First-principles data

r2SCAN on r2SCAN+rVV10 geometries predicts that a freestanding (001)-oriented HfO2 thin film 6 cation layers thick, cut from the ferroelectric orthorhombic Pca2_1 phase (polar axis c, with 1 × (O²⁻ added on the positive face and O²⁻ taken off on the negative face) per 26 Å² cell, faces named by its polarization as cut) (remark: not checked against measurements) has a bulk energy of the parent phase with respect to monoclinic P21/c bulk of 61.7 meV per cation.
RPBE//rev-vdW-DF2 predicts that an adlayer of dmap on Ni(111) (0.85 nm² cell, dmap: 1-dimethylamino-2-propoxide) (remark: not checked against measurements) has a ⟨ΔE_f⟩ per adsorbate at 1.2 nm⁻² vs. CH4(g), H2O(g), NH3(g), H2(g) of 5.97 eV, a ⟨ΔE_f⟩ per adsorbate at 2.4 nm⁻² vs. CH4(g), H2O(g), NH3(g), H2(g) of 6.20 eV, a ⟨ΔE_f⟩ per adsorbate at 3.5 nm⁻² vs. CH4(g), H2O(g), NH3(g), H2(g) of 6.76 eV and a ⟨ΔE_f⟩ per adsorbate at 4.7 nm⁻² vs. CH4(g), H2O(g), NH3(g), H2(g) of 7.16 eV.
r2SCAN+rVV10 predicts that tricarbonyl(trimethylenemethane)ruthenium adsorbed on a full inhibitor layer of 3-hexyne (bound by hexyne → C6H9* + ½ H2; 3.4 per nm²), less one molecule per cell, on clean cobalt (0001) surface (1.47 nm² cell) (remark: the reference layer relaxed to a lower form) has a shortest distance from the molecule's C to the surface's Co of 1.82 angstrom, a Δz of the precursor's Ru from the undisturbed layer's top heavy atom, positive above it of -1.8 angstrom and a sum of the Bader net atomic charges over the adsorbed molecule of -1.74 e.
PBE0-D3(BJ)//ωB97X-D3(BJ) gives the gas-phase ion-pair formation e⁻ + Co(SiH3)(CO) → Co(CO)⁺ + SiH3⁻ + e⁻ (remark: not checked against measurements) a thermodynamic energy threshold E_thr at 0 K of 8.21 eV.
LDA predicts that TiO2 in the rutile structure ((001) film strained 50% of the way to the lattice of RuO2, space group P42/mnm, the ideal rutile cell's axes a ≤ b) (remark: the same calculation in PBEsol on the r2SCAN+rVV10 structure missed its lab check) has a high-frequency dielectric constant along a of 7.58, an ε_∞ along b of 7.58 and an electronic (ion-clamped) permittivity along c of 8.78.
LAK ΔSCF on r2SCAN geometries gives InGaZnO4 (amorphous, low density, 4.75 g/cm³) (defect-free, quenched sample 8) (remark: such values missed their lab check; a learned potential made the glass) a change in the average core-level separation E_b(O 1s) − E_b(In 3d) compared with the In2O3 crystal of 0.07 eV, a change in mean [BE(O 1s) − BE(Ga 2p)] vs. crystalline β-Ga2O3 of -0.30 eV and a change in the average core-level separation E_b(O 1s) − E_b(Zn 2p) compared with the ZnO crystal of -0.42 eV.
r2SCAN+rVV10 predicts that CF2 adsorbed on bare MgO(100) (coverage 0.71 per nm², intact) (remark: not checked against measurements; at best metastable, as a reacted form is lower in r2SCAN+rVV10) has a binding energy to the surface (negative if bound) of -1.75 eV.
PW6B95-D3(BJ)//ωB97X-D3(BJ) gives the gas-phase ligand exchange Cu(Me-amd) + SiH2Cl2 → CuCl + SiH2ClN(C(CH3)(NCH3))(CH3) (Me-amd: N,N'-dimethylacetamidinate) (remark: not checked against measurements) a 298 K reaction enthalpy of -65.0 kJ/mol.
PBE0-D3(BJ) gives gaseous GaMe2(CH2SiMe3) a μ of 0.26 D, an ε_HOMO of -7.14 eV, a computed HOMO–LUMO gap of 6.62 eV, a zero-point vibrational energy of 546.9 kJ/mol, a standard molar entropy at 298 K of 529 J/(mol K) and a strongest infrared absorption peak, harmonic wavenumber of 962 cm^-1.
LAK on r2SCAN geometries predicts that an In atom (neighbours O at 2.03, 2.08, 2.13 and 2.14 Å; nearest metal Zn at 2.94 Å; 2.15 Å from the defect) at an O vacancy (charge +2; the missing O was bonded to 4 In; nearest metals In at 2.1 Å, In at 2.2 Å, In at 2.4 Å, In at 2.8 Å and Zn at 3.0 Å) in In-Zn-O in the amorphous phase (In:Zn at. ratio 1:2) (remark: such values missed their lab check, which had only other elements; a learned potential made the glass; includes a lasting rearrangement of the glass; the sign means little, as η is near 1) has a C_Q (e²qQ/h) of ¹¹⁵In of -192 MHz and a quadrupolar asymmetry parameter η_Q of 0.90.
rev-vdW-DF2//r2SCAN+rVV10 predicts that dicobalt hexacarbonyl tert-butylacetylene adsorbed on amorphous SiO2 with 4.1 OH per nm² (coverage 0.69 per nm², intact) (remark: the same calculation in r2SCAN+rVV10 missed its lab check; one small patch, and a learned potential made the glass; the surface is metastable, as it has a lower form) has a binding energy to the surface (negative if bound) of -0.81 eV.
RPBE on rescaled r2SCAN geometries gives a pair of Cu atoms, each substituting for Al, in Al [Fm-3m, cubic] (108-site supercell, 4.01 Å apart, on lattice sites 3.99 Å apart, sharing 4 host neighbours) (remark: the same calculation in r2SCAN missed its lab check on indium's pairs in Cu and Ag; takes r2SCAN's k-mesh correction, which is too large for this functional; may not be converged with the k-mesh) a pair binding energy (positive when binding is favorable) of 0.030 eV.
ωB97M-V/C-PCM//B3LYP-D4 gives the aqueous cleavage of the Si-Cl bond of Si(OSiH3)3-Cl (a cluster model of SiO2 with leftover Cl) by acid hydrolysis with H3O⁺ (3 further explicit waters, etchant at 1 mol/L, associative path) (remark: this method missed its lab check; the change with temperature is unreliable; probably too high, as the hydronium must stay beside the bond) a log10 of the per-bond transition state theory rate in s⁻¹ at 80 °C in 1 M etchant of -2.5 and a log10 of the per-bond transition state theory rate in s⁻¹ at 160 °C in 1 M etchant of -1.8.
ωB97M-V/C-PCM//B3LYP-D4 predicts that aqueous Si-N acid hydrolysis of Si(OH)3-NHSiH3 (SiN cluster model) with H3O⁺ (3 further explicit waters, etchant at 1 mol/L, associative path) (remark: this method missed its lab check; in ωB97M-V/SMD it lies below a neighboring minimum, so is no barrier from that side) has a Gibbs free energy of the second transition state (H transfer) relative to the separated reactants at 25 °C of 28.4 kJ/mol.
r2SCAN+rVV10//rev-vdW-DF2 predicts that the reaction Ti(CH3CH(CH3)O)4(g) + 3/2 [AlH(CH3)2]2(g) → Al3Ti(s) + 4 CH3C(CH3)O(g) + 3/4 C2H4(g) + 2 H2(g) + 9/2 CH4(g) (remark: this method missed its lab check, putting depositions too far uphill) has a ΔE_el for the reaction of 4.79 eV, a reaction free energy at 200 °C with each gas at 1 bar of -1.25 eV, a reaction free energy at 300 °C with each gas at 1 bar of -2.40 eV and a reaction free energy at 400 °C with each gas at 1 bar of -3.53 eV.
r2SCAN-D4//ωB97X-D3(BJ) predicts that the gas-phase ion-pair formation e⁻ + NEtMe2 → CH2NMe2⁺ + CH3⁻ + e⁻ (parent molecule: ethyldimethylamine) (remark: not checked against measurements) has a thermodynamic energy threshold E_thr at 0 K of 8.86 eV.